Calculated properties

* Ti3Ru4Ni2Al3 [P-3m1], P-3m1 order with 33% unlike pairs: PBEsol+SOC net magnetization 0.05 μ_B/atom
* Ni5CoFe4Mn2 [Pmm2, no. 25]: DFT-PBEsol net magnetization 1.23 μ_B/atom
* Cr3W3C2N4 [P3m1, no. 156]: WC net magnetization 0.49 μ_B/atom
* Ni2FeS4 [Fd-3m, no. 227], lattice fixed to that of FeCr2S4: DFT-PBEsol net magnetization 0.21 μ_B/atom
* CuZnGa2In2O8 [Pm, no. 6], -2% strain applied along the [010] axis: DFT-PBEsol net magnetization 0.07 μ_B/atom
* AlCu2Ti [P4/mmm, no. 123]: DFT (r2SCAN) net magnetization 0.24 μ_B/atom
* Eu2STe [P4/mmm]: DFT-PBEsol net magnetization 3.48 μ_B/atom
* Al3Co2Ce [P6/mmm, no. 191]: DFT (r2SCAN) (remark: doubtful) net magnetization 0.24 μ_B/atom
* CaCrRh2 [P4/mmm]: WC net magnetization 0.55 μ_B/atom
* VMgI4 [C2/m, no. 12], spin spiral, turn angle 120°: rev-vdW-DF2 net magnetization 0.00 μ_B/atom
* Fe3CoMn2 [C2/m], -0.8% biaxial strain in the (001) plane: HSEsol net magnetization 2.88 μ_B/atom
* USiS [P4/nmm, no. 129], under biaxial strain of +0.8% in the (001) plane: PBEsol+SOC net magnetization 0.43 μ_B/atom
* Ni5Fe [P-62m, no. 189]: HLE17 net magnetization 0.95 μ_B/atom
* U4Ir4TlIn [P4/m], +1.5% biaxial strain in the (001) plane: DFT-PBEsol net magnetization 0.28 μ_B/atom
* TiErSi [P4/nmm, no. 129], under biaxial strain of +1.6% in the (110) plane: HSEsol net magnetization 1.40 μ_B/atom
* Co2MgF6 [P-31m, no. 162]: DFT-PBEsol net magnetization 0.67 μ_B/atom
* IrMn5 [Cmmm, no. 65]: optB86b-vdW net magnetization 0.00 μ_B/atom
* NiPdCo4 [P-6m2, no. 187]: DFT-PBEsol net magnetization 1.30 μ_B/atom
* NiPt [P2/m], +3% uniaxial strain along [001], other dimensions held: hybrid DFT (HSE06) net magnetization 0.70 μ_B/atom; vs lab value: unstrained NiPt (disordered, Fm-3m): saturation moment per atom 0.25 μB (disordered, vibrating sample magnetometer)
* Ag2Mn2AsS6 [C2/m, no. 12], ferromagnetic (001) planes stacked antiferromagnetically: hybrid DFT (HSE06) net magnetization 0.00 μ_B/atom
* CoIr3 [I4/mmm, no. 139], +2% strain applied along the [001] axis: WC net magnetization 0.27 μ_B/atom
* ZnPd2Co [P4mm, no. 99]: r2SCAN+SOC net magnetization 0.47 μ_B/atom
* PtCoMnV [Pmmm, no. 47]: PBEsol+SOC (remark: doubtful) net magnetization 0.32 μ_B/atom
* FeRh2Sr2 [Immm, no. 71]: DFT (r2SCAN) (remark: not the ground state) net magnetization 0.73 μ_B/atom
* Zr4CoN5 [I4/m, no. 87], ferromagnetic (110) planes stacked antiferromagnetically: hybrid DFT (HSE06) net magnetization 0.00 μ_B/atom
* PrSCl [P4/nmm, no. 129], shear strain of +1.2% between the [110] and [001] directions: DFT-PBEsol net magnetization 0.67 μ_B/atom
* TaMoTiO6 [P-31c, no. 163], +3% strain applied along the [11-20] axis: hybrid DFT (HSE06) net magnetization 0.33 μ_B/atom
* Eu2H3Cl [P-3m1, no. 164], under biaxial strain of +1.6% in the (0001) plane: HISS net magnetization 2.33 μ_B/atom
* MnCo3Pd2Ni2 [P-4m2]: MS-B86bl net magnetization 1.40 μ_B/atom
* Ni3Pt4Cr [I4/mmm, no. 139], [001] axis strained by -3.6%, remaining dimensions unchanged: DFT (LDA) net magnetization 0.12 μ_B/atom
* NpTeO5, freestanding sheet: hybrid DFT (HSE06) net magnetization 0.14 μ_B/atom
* NiCoFe5Mn [Immm, no. 71], under biaxial strain of -1.5% in the (001) plane: DFT (r2SCAN) net magnetization 2.37 μ_B/atom